Relaxed structures from a DFT study of the etch step (*O)2SiF2 + H(g) → (*O)SiHF2 + *O• (H• breaking the Si-O back bond, from the Si side; once the site has reacted with 1 HF) on amorphous SiO2 with 4.1 OH per nm²

They can include metastable forms, forms that only their symmetry keeps from distorting, and reference structures, such as a clean host or a free molecule. Many lattices were held, and may come from another functional. Learned potentials proposed many of the starting structures, and made any amorphous part.

A slab (2 F, 13 H, 59 O and 29 Si atoms, net moment 1 μB), relaxed in r2SCAN+rVV10 with the first 34 atoms held:
103
Lattice="12.0481 0 0 -0.1842 12.0409 0 0 0 25" pbc="T T F"
H 6.495 8.504 6
H 1.397 2.37 6.221
H 5.891 4.253 6.189
H 11.44 11.547 6.235
O 0.269 11.591 6.618
O 0.771 2.226 6.933
O 8.161 3.645 7.092
H 10.633 4.226 7.212
Si 6.606 3.958 7.436
Si 6.571 8.685 7.449
Si 0.771 0.764 7.654
O 7.192 10.182 7.744
H 2.94 4.14 7.884
Si 9.444 3.98 8.027
O 5.941 2.668 8.148
O 7.549 7.546 8.092
O 5.076 8.57 8.086
O 2.237 0.405 8.21
O 6.488 5.182 8.481
O 9.145 0.083 8.704
O 11.695 0.874 8.784
O 9.067 5.368 8.81
O 3.884 10.753 8.875
O 9.703 2.679 8.951
Si 7.654 6.183 8.968
Si 7.948 10.878 9.001
Si 3.326 0.06 9.347
Si 10.2 1.178 9.301
Si 4.285 9.267 9.312
O 8.806 9.659 9.647
O 2.968 8.441 9.835
O 6.863 11.426 10.101
O 5.329 9.28 10.562
O 2.308 11.819 10.685
Si 2.951 4.263 9.351
O 2.963 5.863 9.489
Si 5.35 2.516 9.646
O 4.479 1.149 9.658
O 4.323 3.706 10
O 1.723 3.568 10.187
O 7.357 6.475 10.525
O 6.606 2.639 10.646
Si 2.865 7.018 10.584
O 10.263 1.032 10.905
Si 9.275 9.534 11.195
O 1.45 6.795 11.346
O 10.821 9.916 11.39
O 4.17 7.026 11.561
Si 1.29 3.238 11.729
Si 7.156 11.56 11.708
O 11.729 3.048 11.792
O 9.012 8.058 11.771
O 9.048 3.142 11.898
Si 4.994 8.395 11.911
Si 10.371 2.195 12.038
Si 7.511 2.571 11.992
Si 7.7 7.123 11.954
O 8.379 10.564 12.072
Si 2.07 0.268 12.16
O 7.757 0.982 12.183
O 2.054 1.894 12.255
O 0.378 11.781 12.351
O 6.439 7.999 12.501
O 1.691 4.523 12.666
Si 11.634 10.421 12.689
Si 1.216 6.076 12.783
O 5.975 11.161 12.753
O 4.022 9.223 12.896
O 8.041 6.032 13.073
O 0.577 9.212 13.091
O 6.696 3.249 13.188
O 2.823 11.595 13.278
O 11.74 6.132 13.352
O 10.413 1.485 13.487
O 2.039 7.042 13.823
H 7.201 3.656 13.917
O 10.629 10.868 13.894
Si 3.445 10.271 13.986
Si 1.284 8.413 14.321
H 7.994 9.814 14.298
Si 6.14 11.03 14.376
Si 10.71 0.321 14.558
Si 8.279 6.135 14.676
O 7.157 9.814 14.785
Si 11.295 6.538 14.886
O 9.722 6.843 14.937
O 2.362 9.468 14.911
O 4.667 10.721 14.949
O 6.884 0.356 15.047
O 8.238 4.566 15.097
O 0.036 0.726 15.317
O 0.101 7.884 15.304
H 7.058 7.912 15.336
O 7.138 6.954 15.461
O 9.49 0.232 15.622
O 11.557 5.324 15.928
H 8.314 4.263 16.005
H 0.397 4.979 16.043
Si 8.035 0.648 16.127
H 0.192 0.353 16.191
F 8.003 2.186 16.479
F 7.556 11.928 17.47
H 11.666 0.088 18.095

A slab (2 F, 13 H, 59 O and 29 Si atoms, net moment 1 μB), relaxed in r2SCAN+rVV10 with the first 34 atoms held:
103
Lattice="12.0481 0 0 -0.1842 12.0409 0 0 0 25" pbc="T T F"
H 6.495 8.504 6
H 1.397 2.37 6.221
H 5.891 4.253 6.189
H 11.44 11.547 6.235
O 0.269 11.591 6.618
O 0.771 2.226 6.933
O 8.161 3.645 7.092
H 10.633 4.226 7.212
Si 6.606 3.958 7.436
Si 6.571 8.685 7.449
Si 0.771 0.764 7.654
O 7.192 10.182 7.744
H 2.94 4.14 7.884
Si 9.444 3.98 8.027
O 5.941 2.668 8.148
O 7.549 7.546 8.092
O 5.076 8.57 8.086
O 2.237 0.405 8.21
O 6.488 5.182 8.481
O 9.145 0.083 8.704
O 11.695 0.874 8.784
O 9.067 5.368 8.81
O 3.884 10.753 8.875
O 9.703 2.679 8.951
Si 7.654 6.183 8.968
Si 7.948 10.878 9.001
Si 3.326 0.06 9.347
Si 10.2 1.178 9.301
Si 4.285 9.267 9.312
O 8.806 9.659 9.647
O 2.968 8.441 9.835
O 6.863 11.426 10.101
O 5.329 9.28 10.562
O 2.308 11.819 10.685
Si 2.951 4.268 9.35
O 2.963 5.866 9.492
Si 5.346 2.518 9.645
O 4.479 1.15 9.659
O 4.323 3.709 10
O 1.726 3.568 10.185
O 7.344 6.466 10.525
Si 2.86 7.02 10.588
O 6.594 2.645 10.659
O 10.264 1.032 10.907
Si 9.271 9.527 11.197
O 1.447 6.796 11.35
O 10.818 9.898 11.405
O 4.164 7.032 11.568
Si 1.288 3.245 11.726
Si 7.157 11.559 11.708
O 11.726 3.057 11.782
O 8.999 8.049 11.763
O 9.052 3.15 11.882
Si 7.684 7.122 11.949
Si 4.985 8.403 11.914
Si 10.374 2.201 12.031
Si 7.52 2.571 11.986
O 8.378 10.561 12.071
Si 2.062 0.266 12.158
O 7.765 0.984 12.178
O 2.039 1.893 12.258
O 0.371 11.773 12.339
O 6.431 8.005 12.502
O 1.679 4.527 12.667
Si 11.632 10.416 12.7
Si 1.212 6.084 12.793
O 5.975 11.17 12.752
O 4.021 9.238 12.898
O 8.002 6.03 13.08
O 0.571 9.215 13.122
O 6.744 3.254 13.212
O 11.73 6.163 13.345
O 2.81 11.599 13.283
O 10.414 1.517 13.495
O 2.045 7.049 13.821
H 7.29 3.7 13.879
O 10.625 10.88 13.897
Si 3.439 10.279 13.994
Si 1.294 8.41 14.344
H 8.001 9.831 14.354
Si 6.135 11.043 14.377
Si 10.717 0.329 14.553
Si 8.278 6.231 14.669
O 9.694 7.014 14.819
O 7.14 9.821 14.794
Si 11.253 6.597 14.862
O 2.375 9.465 14.924
O 4.663 10.738 14.949
O 6.881 0.373 15.037
O 8.399 4.696 15.221
O 0.074 0.576 15.317
O 0.119 7.872 15.331
H 6.988 7.95 15.331
O 7.115 6.997 15.467
O 9.482 0.291 15.599
H 0.272 1.443 15.68
O 11.482 5.375 15.903
H 10.746 4.756 15.962
Si 8.028 0.703 16.11
H 7.977 4.454 16.05
F 7.976 2.251 16.416
F 7.559 12.017 17.471
H 10.531 1.096 18.114

A slab (2 F, 13 H, 59 O and 29 Si atoms, net moment 1 μB), relaxed in r2SCAN+rVV10 with the first 34 atoms held:
103
Lattice="12.0481 0 0 -0.1842 12.0409 0 0 0 25" pbc="T T F"
H 6.495 8.504 6
H 1.397 2.37 6.221
H 5.891 4.253 6.189
H 11.44 11.547 6.235
O 0.269 11.591 6.618
O 0.771 2.226 6.933
O 8.161 3.645 7.092
H 10.633 4.226 7.212
Si 6.606 3.958 7.436
Si 6.571 8.685 7.449
Si 0.771 0.764 7.654
O 7.192 10.182 7.744
H 2.94 4.14 7.884
Si 9.444 3.98 8.027
O 5.941 2.668 8.148
O 7.549 7.546 8.092
O 5.076 8.57 8.086
O 2.237 0.405 8.21
O 6.488 5.182 8.481
O 9.145 0.083 8.704
O 11.695 0.874 8.784
O 9.067 5.368 8.81
O 3.884 10.753 8.875
O 9.703 2.679 8.951
Si 7.654 6.183 8.968
Si 7.948 10.878 9.001
Si 3.326 0.06 9.347
Si 10.2 1.178 9.301
Si 4.285 9.267 9.312
O 8.806 9.659 9.647
O 2.968 8.441 9.835
O 6.863 11.426 10.101
O 5.329 9.28 10.562
O 2.308 11.819 10.685
Si 2.949 4.263 9.352
O 2.958 5.862 9.497
Si 5.349 2.518 9.646
O 4.477 1.151 9.662
O 4.321 3.706 10.001
O 1.725 3.556 10.187
O 7.351 6.478 10.526
O 6.604 2.654 10.647
Si 2.864 7.02 10.59
O 10.263 1.033 10.906
Si 9.275 9.535 11.197
O 1.453 6.795 11.355
O 10.826 9.906 11.397
O 4.172 7.032 11.565
Si 1.282 3.242 11.728
Si 7.162 11.558 11.707
O 11.722 3.048 11.797
O 9.01 8.056 11.764
O 9.046 3.144 11.909
Si 4.992 8.403 11.915
Si 10.364 2.191 12.041
Si 7.507 2.574 11.993
Si 7.694 7.132 11.954
O 8.393 10.579 12.063
Si 2.068 0.263 12.154
O 7.751 0.987 12.169
O 2.032 1.89 12.278
O 0.376 11.78 12.359
O 6.439 8.016 12.51
O 1.684 4.52 12.665
Si 11.639 10.408 12.694
Si 1.216 6.078 12.795
O 5.974 11.161 12.751
O 4.014 9.237 12.889
O 8.022 6.04 13.081
O 0.591 9.213 13.101
O 6.687 3.255 13.187
O 11.734 6.144 13.347
O 2.808 11.605 13.29
O 10.418 1.485 13.495
O 2.045 7.043 13.826
H 7.188 3.63 13.932
O 10.652 10.87 13.907
Si 3.447 10.276 13.991
Si 1.296 8.41 14.335
Si 6.125 11.154 14.385
Si 10.77 0.324 14.562
Si 8.264 6.191 14.68
O 6.823 0.597 14.885
Si 11.298 6.554 14.884
O 9.722 6.872 14.912
O 2.375 9.466 14.918
H 8.128 10.32 14.885
O 4.665 10.747 14.94
H 0.791 1.154 14.951
O 7.196 10.073 14.97
O 8.221 4.635 15.171
O 0.107 7.886 15.313
H 7.109 8.011 15.347
O 0.064 0.704 15.389
O 7.146 7.049 15.454
O 9.591 0.204 15.67
H 11.139 4.593 15.943
O 11.69 5.38 15.93
H 8.083 4.4 16.092
F 8.749 2.387 16.848
Si 9.075 0.846 17.05
F 7.734 0.123 17.453
H 10.046 0.726 18.133

A slab (2 F, 13 H, 59 O and 29 Si atoms, net moment 1 μB), relaxed in r2SCAN+rVV10 with the first 34 atoms held:
103
Lattice="12.0481 0 0 -0.1842 12.0409 0 0 0 25" pbc="T T F"
H 6.495 8.504 6
H 1.397 2.37 6.221
H 5.891 4.253 6.189
H 11.44 11.547 6.235
O 0.269 11.591 6.618
O 0.771 2.226 6.933
O 8.161 3.645 7.092
H 10.633 4.226 7.212
Si 6.606 3.958 7.436
Si 6.571 8.685 7.449
Si 0.771 0.764 7.654
O 7.192 10.182 7.744
H 2.94 4.14 7.884
Si 9.444 3.98 8.027
O 5.941 2.668 8.148
O 7.549 7.546 8.092
O 5.076 8.57 8.086
O 2.237 0.405 8.21
O 6.488 5.182 8.481
O 9.145 0.083 8.704
O 11.695 0.874 8.784
O 9.067 5.368 8.81
O 3.884 10.753 8.875
O 9.703 2.679 8.951
Si 7.654 6.183 8.968
Si 7.948 10.878 9.001
Si 3.326 0.06 9.347
Si 10.2 1.178 9.301
Si 4.285 9.267 9.312
O 8.806 9.659 9.647
O 2.968 8.441 9.835
O 6.863 11.426 10.101
O 5.329 9.28 10.562
O 2.308 11.819 10.685
Si 2.94 4.266 9.35
O 2.956 5.864 9.491
O 4.484 1.15 9.663
Si 5.346 2.524 9.651
O 4.313 3.708 9.999
O 1.715 3.561 10.185
O 7.328 6.471 10.52
Si 2.861 7.019 10.589
O 6.576 2.681 10.697
O 10.249 1.031 10.907
Si 9.276 9.514 11.195
O 1.452 6.791 11.352
O 10.827 9.875 11.398
O 4.171 7.028 11.56
Si 1.272 3.242 11.726
O 8.996 8.035 11.744
Si 7.159 11.523 11.702
O 11.709 3.052 11.79
O 9.027 3.135 11.89
Si 7.675 7.121 11.95
Si 4.984 8.402 11.915
Si 10.357 2.193 12.039
Si 7.508 2.547 12.02
O 8.399 10.564 12.062
Si 2.053 0.259 12.157
O 7.721 0.956 12.197
O 2.018 1.887 12.263
O 0.366 11.756 12.328
O 6.432 8.022 12.506
O 1.672 4.519 12.664
Si 11.644 10.387 12.69
O 5.957 11.112 12.719
Si 1.211 6.08 12.796
O 4 9.232 12.888
O 7.984 6.019 13.067
O 0.594 9.195 13.106
O 11.735 6.169 13.343
O 2.803 11.598 13.285
O 6.829 3.17 13.354
O 10.393 1.487 13.493
O 2.058 7.035 13.822
H 6.447 2.503 13.946
O 10.651 10.849 13.898
Si 3.423 10.268 13.991
Si 1.299 8.392 14.343
Si 6.09 11.117 14.354
Si 10.729 0.299 14.542
O 6.657 0.661 14.662
Si 8.304 6.258 14.652
O 9.695 7.103 14.768
H 8.089 4.063 14.934
Si 11.228 6.61 14.854
O 2.367 9.458 14.928
O 7.176 10.065 14.932
H 8.108 10.317 14.883
O 4.65 10.723 14.946
O 0.066 0.619 15.319
O 8.575 4.806 15.318
O 0.128 7.864 15.331
H 7.045 8.008 15.278
H 0.372 1.527 15.381
O 7.129 7.053 15.411
O 9.487 0.163 15.584
O 11.387 5.373 15.884
H 10.563 4.876 16.001
F 8.318 2.324 16.463
Si 8.74 0.848 16.832
F 7.412 0.04 17.123
H 9.562 0.872 18.038

A slab (2 F, 13 H, 59 O and 29 Si atoms, net moment 1 μB), relaxed in r2SCAN+rVV10 with the first 34 atoms held:
103
Lattice="12.0481 0 0 -0.1842 12.0409 0 0 0 25" pbc="T T F"
H 6.495 8.504 6
H 1.397 2.37 6.221
H 5.891 4.253 6.189
H 11.44 11.547 6.235
O 0.269 11.591 6.618
O 0.771 2.226 6.933
O 8.161 3.645 7.092
H 10.633 4.226 7.212
Si 6.606 3.958 7.436
Si 6.571 8.685 7.449
Si 0.771 0.764 7.654
O 7.192 10.182 7.744
H 2.94 4.14 7.884
Si 9.444 3.98 8.027
O 5.941 2.668 8.148
O 7.549 7.546 8.092
O 5.076 8.57 8.086
O 2.237 0.405 8.21
O 6.488 5.182 8.481
O 9.145 0.083 8.704
O 11.695 0.874 8.784
O 9.067 5.368 8.81
O 3.884 10.753 8.875
O 9.703 2.679 8.951
Si 7.654 6.183 8.968
Si 7.948 10.878 9.001
Si 3.326 0.06 9.347
Si 10.2 1.178 9.301
Si 4.285 9.267 9.312
O 8.806 9.659 9.647
O 2.968 8.441 9.835
O 6.863 11.426 10.101
O 5.329 9.28 10.562
O 2.308 11.819 10.685
Si 2.935 4.278 9.349
O 2.967 5.873 9.49
Si 5.326 2.524 9.636
O 4.481 1.15 9.658
O 4.306 3.709 9.999
O 1.711 3.577 10.184
O 7.339 6.448 10.529
Si 2.867 7.024 10.594
O 6.561 2.682 10.68
O 10.263 1.053 10.908
Si 9.27 9.508 11.199
O 1.456 6.788 11.352
O 10.818 9.88 11.407
O 4.172 7.038 11.57
Si 1.29 3.255 11.731
O 9.004 8.021 11.736
Si 7.151 11.518 11.71
O 11.725 3.07 11.804
Si 7.548 2.533 11.944
O 9.05 3.152 11.923
Si 4.993 8.412 11.923
Si 7.684 7.109 11.959
O 7.779 0.961 12.131
Si 10.391 2.194 12.056
O 8.381 10.544 12.064
Si 2.05 0.265 12.153
O 2.031 1.895 12.253
O 0.358 11.771 12.31
O 6.441 8.016 12.502
O 1.702 4.527 12.669
Si 11.647 10.398 12.69
Si 1.233 6.088 12.804
O 5.958 11.19 12.751
O 4.025 9.252 12.897
O 7.992 6.025 13.102
O 0.611 9.213 13.096
O 6.787 3.189 13.258
O 2.798 11.61 13.275
O 11.761 6.159 13.361
O 10.413 1.494 13.505
O 2.078 7.055 13.817
O 10.668 10.863 13.909
Si 3.45 10.299 13.993
Si 1.324 8.418 14.335
H 6.577 1.469 14.412
Si 6.106 11.242 14.402
Si 10.773 0.311 14.557
Si 8.311 6.304 14.684
O 9.723 7.11 14.757
O 6.727 0.663 14.924
Si 11.257 6.628 14.864
O 2.39 9.48 14.921
O 7.166 10.135 14.947
O 4.648 10.801 14.941
H 8.083 10.423 15.036
H 7.041 8.077 15.246
O 0.147 0.618 15.271
O 0.152 7.89 15.322
H 0.419 1.526 15.424
O 8.601 4.886 15.424
O 7.141 7.127 15.416
O 9.562 0.219 15.633
H 7.911 4.248 15.624
O 11.415 5.41 15.917
H 10.583 4.944 16.083
F 8.323 2.318 16.609
Si 8.941 0.899 16.955
F 7.621 12.01 17.517
H 9.957 1.101 17.986

A slab (2 F, 13 H, 59 O and 29 Si atoms, net moment 1 μB), relaxed in r2SCAN+rVV10 with the first 34 atoms held:
103
Lattice="12.0481 0 0 -0.1842 12.0409 0 0 0 25" pbc="T T F"
H 6.495 8.504 6
H 1.397 2.37 6.221
H 5.891 4.253 6.189
H 11.44 11.547 6.235
O 0.269 11.591 6.618
O 0.771 2.226 6.933
O 8.161 3.645 7.092
H 10.633 4.226 7.212
Si 6.606 3.958 7.436
Si 6.571 8.685 7.449
Si 0.771 0.764 7.654
O 7.192 10.182 7.744
H 2.94 4.14 7.884
Si 9.444 3.98 8.027
O 5.941 2.668 8.148
O 7.549 7.546 8.092
O 5.076 8.57 8.086
O 2.237 0.405 8.21
O 6.488 5.182 8.481
O 9.145 0.083 8.704
O 11.695 0.874 8.784
O 9.067 5.368 8.81
O 3.884 10.753 8.875
O 9.703 2.679 8.951
Si 7.654 6.183 8.968
Si 7.948 10.878 9.001
Si 3.326 0.06 9.347
Si 10.2 1.178 9.301
Si 4.285 9.267 9.312
O 8.806 9.659 9.647
O 2.968 8.441 9.835
O 6.863 11.426 10.101
O 5.329 9.28 10.562
O 2.308 11.819 10.685
Si 2.953 4.264 9.351
O 2.959 5.863 9.497
Si 5.349 2.516 9.645
O 4.477 1.15 9.658
O 4.325 3.707 10.001
O 1.725 3.562 10.182
O 7.358 6.473 10.526
O 6.608 2.636 10.641
Si 2.862 7.021 10.589
O 10.266 1.038 10.906
Si 9.273 9.535 11.196
O 1.447 6.801 11.353
O 10.819 9.914 11.395
O 4.165 7.031 11.568
Si 1.288 3.241 11.723
Si 7.157 11.564 11.707
O 11.726 3.061 11.788
O 9.011 8.059 11.773
O 9.045 3.151 11.894
Si 4.993 8.399 11.914
Si 10.369 2.205 12.035
Si 7.51 2.573 11.988
Si 7.701 7.122 11.955
O 8.379 10.566 12.073
Si 2.067 0.268 12.159
O 7.765 0.985 12.18
O 2.043 1.895 12.262
O 0.374 11.782 12.338
O 6.438 7.995 12.503
O 1.696 4.526 12.658
Si 11.635 10.424 12.69
Si 1.215 6.077 12.789
O 5.976 11.169 12.753
O 4.026 9.233 12.898
O 8.051 6.032 13.074
O 0.583 9.218 13.088
O 6.687 3.249 13.179
O 2.817 11.601 13.281
O 11.735 6.128 13.355
O 10.417 1.508 13.491
O 2.032 7.045 13.831
H 7.187 3.657 13.911
O 10.639 10.872 13.9
Si 3.447 10.28 13.99
Si 1.288 8.426 14.323
H 7.994 9.824 14.292
Si 6.144 11.038 14.377
Si 10.73 0.327 14.552
Si 8.279 6.12 14.679
O 7.157 9.816 14.778
Si 11.322 6.542 14.894
O 2.371 9.47 14.914
O 4.669 10.734 14.949
O 6.895 0.361 15.043
H 0.719 3.294 14.951
O 9.741 6.778 14.958
O 8.203 4.551 15.098
O 0.085 0.598 15.312
O 0.096 7.907 15.304
H 7.075 7.917 15.333
H 0.357 1.518 15.428
O 7.157 6.96 15.466
O 9.502 0.276 15.605
O 11.721 5.342 15.921
H 8.177 4.251 16.01
Si 8.046 0.653 16.126
F 7.98 2.187 16.497
H 0.411 5.502 16.514
F 7.579 11.909 17.456

A slab (2 F, 13 H, 59 O and 29 Si atoms, net moment 1 μB), relaxed in r2SCAN+rVV10 with the first 34 atoms held:
103
Lattice="12.0481 0 0 -0.1842 12.0409 0 0 0 25" pbc="T T F"
H 6.495 8.504 6
H 1.397 2.37 6.221
H 5.891 4.253 6.189
H 11.44 11.547 6.235
O 0.269 11.591 6.618
O 0.771 2.226 6.933
O 8.161 3.645 7.092
H 10.633 4.226 7.212
Si 6.606 3.958 7.436
Si 6.571 8.685 7.449
Si 0.771 0.764 7.654
O 7.192 10.182 7.744
H 2.94 4.14 7.884
Si 9.444 3.98 8.027
O 5.941 2.668 8.148
O 7.549 7.546 8.092
O 5.076 8.57 8.086
O 2.237 0.405 8.21
O 6.488 5.182 8.481
O 9.145 0.083 8.704
O 11.695 0.874 8.784
O 9.067 5.368 8.81
O 3.884 10.753 8.875
O 9.703 2.679 8.951
Si 7.654 6.183 8.968
Si 7.948 10.878 9.001
Si 3.326 0.06 9.347
Si 10.2 1.178 9.301
Si 4.285 9.267 9.312
O 8.806 9.659 9.647
O 2.968 8.441 9.835
O 6.863 11.426 10.101
O 5.329 9.28 10.562
O 2.308 11.819 10.685
Si 2.953 4.264 9.351
O 2.963 5.864 9.491
Si 5.35 2.516 9.646
O 4.479 1.149 9.658
O 4.325 3.706 10.001
O 1.725 3.569 10.187
O 7.356 6.475 10.525
O 6.607 2.638 10.646
Si 2.864 7.019 10.585
O 10.263 1.033 10.906
Si 9.274 9.533 11.195
O 1.45 6.798 11.35
O 10.822 9.91 11.385
O 4.168 7.028 11.564
Si 1.288 3.241 11.728
Si 7.157 11.561 11.708
O 11.728 3.052 11.788
O 9.01 8.059 11.772
O 9.049 3.141 11.903
Si 4.994 8.396 11.911
Si 10.373 2.195 12.04
Si 7.511 2.571 11.994
Si 7.7 7.122 11.955
O 8.383 10.566 12.072
Si 2.067 0.272 12.157
O 7.758 0.982 12.185
O 2.05 1.896 12.255
O 0.376 11.78 12.34
O 6.438 7.999 12.502
O 1.69 4.524 12.666
Si 11.64 10.417 12.679
Si 1.216 6.077 12.786
O 5.976 11.161 12.753
O 4.021 9.227 12.895
O 8.043 6.033 13.074
O 0.594 9.214 13.075
O 6.694 3.25 13.188
O 2.815 11.6 13.281
O 11.741 6.14 13.358
O 10.426 1.486 13.489
O 2.041 7.042 13.827
H 7.199 3.655 13.918
O 10.645 10.854 13.895
Si 3.447 10.277 13.983
Si 1.289 8.417 14.313
H 7.99 9.814 14.303
Si 6.141 11.033 14.377
Si 10.722 0.312 14.55
Si 8.281 6.135 14.678
O 7.152 9.814 14.787
Si 11.298 6.55 14.892
O 9.723 6.844 14.941
O 2.363 9.475 14.91
O 4.665 10.728 14.947
O 6.886 0.359 15.046
O 8.243 4.566 15.098
O 0.049 0.713 15.308
O 0.099 7.907 15.297
H 7.056 7.91 15.335
O 7.139 6.952 15.461
O 9.49 0.223 15.599
O 11.579 5.353 15.945
H 0.379 0.094 15.971
H 8.307 4.265 16.008
Si 8.044 0.645 16.121
H 0.431 5.067 16.114
F 8.014 2.182 16.474
H 0.382 10.42 16.777
F 7.567 11.92 17.461

A slab (2 F, 13 H, 59 O and 29 Si atoms, net moment 1 μB), relaxed in r2SCAN+rVV10 with the first 34 atoms held:
103
Lattice="12.0481 0 0 -0.1842 12.0409 0 0 0 25" pbc="T T F"
H 6.495 8.504 6
H 1.397 2.37 6.221
H 5.891 4.253 6.189
H 11.44 11.547 6.235
O 0.269 11.591 6.618
O 0.771 2.226 6.933
O 8.161 3.645 7.092
H 10.633 4.226 7.212
Si 6.606 3.958 7.436
Si 6.571 8.685 7.449
Si 0.771 0.764 7.654
O 7.192 10.182 7.744
H 2.94 4.14 7.884
Si 9.444 3.98 8.027
O 5.941 2.668 8.148
O 7.549 7.546 8.092
O 5.076 8.57 8.086
O 2.237 0.405 8.21
O 6.488 5.182 8.481
O 9.145 0.083 8.704
O 11.695 0.874 8.784
O 9.067 5.368 8.81
O 3.884 10.753 8.875
O 9.703 2.679 8.951
Si 7.654 6.183 8.968
Si 7.948 10.878 9.001
Si 3.326 0.06 9.347
Si 10.2 1.178 9.301
Si 4.285 9.267 9.312
O 8.806 9.659 9.647
O 2.968 8.441 9.835
O 6.863 11.426 10.101
O 5.329 9.28 10.562
O 2.308 11.819 10.685
Si 2.953 4.264 9.351
O 2.965 5.864 9.49
Si 5.351 2.515 9.646
O 4.479 1.149 9.658
O 4.326 3.706 10.001
O 1.726 3.568 10.186
O 7.356 6.475 10.525
O 6.608 2.637 10.646
Si 2.865 7.018 10.584
O 10.263 1.032 10.905
Si 9.274 9.533 11.195
O 1.45 6.795 11.347
O 10.821 9.913 11.387
O 4.169 7.028 11.563
Si 1.29 3.239 11.727
Si 7.156 11.56 11.708
O 11.729 3.051 11.787
O 9.011 8.058 11.77
O 9.049 3.141 11.903
Si 4.993 8.396 11.912
Si 10.374 2.195 12.038
Si 7.511 2.57 11.993
Si 7.7 7.123 11.954
O 8.379 10.563 12.073
Si 2.069 0.269 12.159
O 7.759 0.981 12.185
O 2.051 1.894 12.255
O 0.378 11.778 12.346
O 6.439 8 12.501
O 1.693 4.523 12.665
Si 11.638 10.417 12.684
Si 1.218 6.076 12.784
O 5.975 11.164 12.756
O 4.023 9.226 12.897
O 8.041 6.034 13.075
O 0.584 9.209 13.082
O 6.694 3.248 13.188
O 2.82 11.598 13.279
O 11.742 6.133 13.355
O 10.426 1.483 13.486
O 2.042 7.042 13.823
H 7.197 3.657 13.917
O 10.637 10.859 13.894
Si 3.445 10.274 13.986
Si 1.286 8.414 14.318
H 7.991 9.821 14.298
Si 6.139 11.035 14.379
Si 10.718 0.315 14.553
Si 8.278 6.139 14.679
O 7.156 9.82 14.787
Si 11.298 6.54 14.89
O 9.724 6.839 14.94
O 2.36 9.473 14.91
O 4.664 10.727 14.95
O 6.882 0.361 15.053
O 8.227 4.571 15.102
O 0.045 0.721 15.309
O 0.1 7.892 15.3
H 7.062 7.923 15.332
O 7.141 6.965 15.459
O 9.49 0.225 15.607
O 11.568 5.334 15.936
H 8.303 4.268 16.01
H 0.269 0.256 16.122
Si 8.042 0.647 16.126
H 0.41 4.999 16.063
F 8.015 2.184 16.479
F 7.569 11.925 17.469
H 11.454 0.117 18.103

A slab (2 F, 13 H, 59 O and 29 Si atoms, net moment 1 μB), relaxed in r2SCAN+rVV10 with the first 34 atoms held:
103
Lattice="12.0481 0 0 -0.1842 12.0409 0 0 0 25" pbc="T T F"
H 6.495 8.504 6
H 1.397 2.37 6.221
H 5.891 4.253 6.189
H 11.44 11.547 6.235
O 0.269 11.591 6.618
O 0.771 2.226 6.933
O 8.161 3.645 7.092
H 10.633 4.226 7.212
Si 6.606 3.958 7.436
Si 6.571 8.685 7.449
Si 0.771 0.764 7.654
O 7.192 10.182 7.744
H 2.94 4.14 7.884
Si 9.444 3.98 8.027
O 5.941 2.668 8.148
O 7.549 7.546 8.092
O 5.076 8.57 8.086
O 2.237 0.405 8.21
O 6.488 5.182 8.481
O 9.145 0.083 8.704
O 11.695 0.874 8.784
O 9.067 5.368 8.81
O 3.884 10.753 8.875
O 9.703 2.679 8.951
Si 7.654 6.183 8.968
Si 7.948 10.878 9.001
Si 3.326 0.06 9.347
Si 10.2 1.178 9.301
Si 4.285 9.267 9.312
O 8.806 9.659 9.647
O 2.968 8.441 9.835
O 6.863 11.426 10.101
O 5.329 9.28 10.562
O 2.308 11.819 10.685
Si 2.943 4.262 9.355
O 2.976 5.861 9.5
Si 5.35 2.516 9.647
O 4.487 1.144 9.661
O 4.314 3.696 10.005
O 1.708 3.571 10.188
O 7.358 6.477 10.529
O 6.611 2.658 10.646
Si 2.866 7.019 10.592
O 10.24 1.013 10.903
Si 9.296 9.541 11.188
O 1.454 6.783 11.35
O 10.855 9.886 11.342
O 4.17 7.04 11.575
Si 1.28 3.231 11.732
Si 7.179 11.56 11.705
O 11.725 3 11.822
O 9.016 8.069 11.766
O 9.061 3.119 11.932
Si 7.7 7.147 11.95
Si 4.99 8.41 11.919
Si 7.512 2.585 11.996
Si 2.058 0.277 12.148
Si 10.369 2.141 12.066
O 8.427 10.603 12.052
O 7.703 0.992 12.206
O 2.065 1.897 12.251
O 0.366 11.787 12.306
O 6.445 8.035 12.502
Si 11.688 10.386 12.63
O 1.672 4.512 12.668
Si 1.206 6.066 12.788
O 5.999 11.135 12.764
O 4.027 9.242 12.911
O 0.675 9.204 13.003
O 8.02 6.068 13.092
O 6.715 3.28 13.201
O 11.718 6.14 13.328
O 2.791 11.597 13.273
O 10.388 1.391 13.493
H 7.198 3.842 13.83
O 2.032 7.027 13.828
O 10.717 10.763 13.868
Si 3.405 10.276 13.987
Si 1.286 8.409 14.291
Si 6.029 11.236 14.389
Si 10.637 0.186 14.549
Si 8.212 6.287 14.696
O 7.185 10.103 14.812
Si 11.303 6.558 14.871
O 9.721 6.814 14.938
O 2.344 9.464 14.918
O 6.594 0.617 14.996
O 4.594 10.794 14.956
O 0.06 7.938 15.244
H 7.133 8.218 15.163
O 7.99 4.793 15.306
H 8.696 11.135 15.304
O 11.898 0.708 15.427
O 7.14 7.272 15.375
H 8.494 2.308 15.518
O 9.15 11.974 15.487
H 11.381 4.573 15.931
O 11.793 5.44 15.931
Si 7.315 1.634 16.023
H 7.334 4.671 16.001
H 0.084 0.206 16.211
F 6.259 2.787 16.335
F 7.53 0.914 17.41
